DFT results

DFT-r2SCAN predicts that Fe2Ni12GaSn [I4/mmm] has a calculated electronic band gap of 0.00 eV. mBEEF predicts that VTaCTe2 [P3m1] (on the lattice of VTaCSe2) has a calculated electronic band gap of 0.00 eV. r²SCAN+D3(BJ) gives C6H6N2O2Te [P-1] (at 0.5 GPa) an a-axis length of 4.844 Å, a b-axis length of 6.020 Å, a cell parameter along the c axis of 12.97 Å, a crystal density of 2.369 g/cm3, an average distance from each atom to its closest neighbor of 1.184 Å and a shortest C–neighbor distance in the first coordination shell of 1.080 Å. PET-OMat-S (machine-learned potential) gives Pb4SbAsBr2 [I-4m2] (remark: without LO-TO splitting) an ω_max(Γ) of 168 cm-1. DFT (LDA) gives ordered Ba0.75Ca0.25Te [P4/mmm] an E_form of -1.71 eV atom⁻¹. DFT-r2SCAN gives 33R-SiC [R3m] (at 4 GPa) a ΔV/V of -1.688 %. DFT (LDA) gives Ag2SiTe3 [Cm] a N(E) within ~0.4 eV of E_F of 0.396 states/eV per atom. DFT-PBEsol predicts that TlBiS2 [R3m] has a hole effective mass m_h* harmonically averaged over directions of 0.246 m0, an arithmetic mean of the Voigt and Reuss shear moduli of 18.98 GPa, a Hill Young's modulus E_H of 49.62 GPa, an elastic stiffness c11 of 70.48 GPa and an elastic stiffness c12 of 29.94 GPa. mBEEF gives Sc2AuAl [P4/mmm] a V/N of 19.4 Å^3/atom. DFT-HSE06 gives HfVS2Se2 [P-3m1] (on the lattice of HfTaS2Se2) (remark: doubtful) a calculated electronic band gap of 0.44 eV. DFT-PBEsol predicts that Hg2Zn4SeTe5 [P3m1] has an a-axis length of 4.342 Å, a cell parameter along the c axis of 21.41 Å, a crystal density of 6.553 g/cm3 and an average distance from each atom to its closest neighbor of 2.630 Å. DFT-HSE06 predicts that Ti3Pt3Si2Ge [P-6] (remark: doubtful: it includes the strain energy of another functional's geometry) has an E_form of -1.02 eV atom⁻¹. PET-OMAD-S (machine-learned potential) gives ordered Cd0.25Hg0.75S0.5Te0.25Se0.25 [Imm2] (Imm2 order with 100% unlike pairs) an E_form of -0.25 eV atom⁻¹. rMS-RPBEl predicts that Cu7Ge [Fm-3m] has an E_form of -0.02 eV atom⁻¹. DFT-PBEsol predicts that ordered Cs2SnCl2I0.5Br1.5 [Amm2] (remark: doubtful) has a 193 nm refractive index of 1.786 and a k at 193 nm of 0.820. DFT-PBEsol gives Ni3Ag2In [C2] (at 5 GPa) a N(E) within ~0.2 eV of E_F of 0.751 states/eV per atom. optPBE-vdW gives NbS2 [P63/mmc] (started as P63/mmc) a N(E) within ~0.4 eV of E_F of 0.608 states/eV per atom. rVV10 predicts that Mo3VTe8 [Pmm2] has an E_form of -0.18 eV atom⁻¹. PET-OMat-S (machine-learned potential) gives VGeO4 [Pmmm] an energy per atom referenced to the I41md atomic arrangement of 7.514 meV/atom. DFT-r2SCAN gives SrLaFeSnO6 [Pc] (remark: not the ground state) a magnetic moment per atom of 0.50 μB per atom. HLE17 gives MgHg2Zn3Te6 [Pmm2] (at 4 GPa) an average electron effective mass of 0.12 m0. PET-OMat-S (machine-learned potential) predicts that LuZnF5 [C2/c] has a lowest Γ-point phonon frequency excluding acoustic modes (imaginary reported as negative) of 67.42 cm-1. TASK predicts that CdHgZn2Te4 [Pm] (Pm order with 46% unlike pairs) has a calculated electronic band gap of 1.46 eV. DFT-HSE06 predicts that KNaCdSnS4 [I-4] (+0.75% shear strain between [100] and [001]) has a calculated electronic band gap of 3.11 eV. rMS-RPBEl predicts that GeSi3C3Sn [P3m1] has a V/N of 14.2 Å^3/atom. vdW-DF2 gives TiPdNiAl [P-6m2] (+2% biaxial strain in the (10-10) plane, other dimensions held) a N(E) within ~0.2 eV of E_F of 0.822 states/eV per atom. DFT-PBEsol gives Ti3AuIn2 [P4/mmm] (on the lattice of Sc3AuIn2) a magnetic moment per atom of 0.17 μB per atom. MACE-MPA-0 (machine-learned potential) predicts that Ba2AuO2I [R-3m] has an arithmetic mean of the Voigt and Reuss shear moduli of 12.60 GPa, a Hill Young's modulus E_H of 34.14 GPa, an elastic stiffness c11 of 57.13 GPa, an elastic stiffness c12 of 31.76 GPa, an elastic stiffness c13 of 26.40 GPa and an elastic stiffness c33 of 69.03 GPa. DFT-r2SCAN predicts that Sn13C [I-4m2] (at 1 GPa) has a N(E) within ~0.4 eV of E_F of 0.177 states/eV per atom. DFT-HSE06 predicts that CaCdOS [P63mc] (+1% uniaxial strain along [0001]) has a V/N of 19.8 Å^3/atom. DFT-PBEsol predicts that ordered In0.75Al0.25P [R-3m] (+3% uniaxial strain along [0001], other dimensions held) has a strain energy E_s of 6.386 meV/atom and a σ_uniaxial (tensile > 0) of 3.629 GPa. LDA+U predicts that La2Lu2Ge2O [I4/mmm] has a N(E) within ~0.2 eV of E_F of 0.973 states/eV per atom.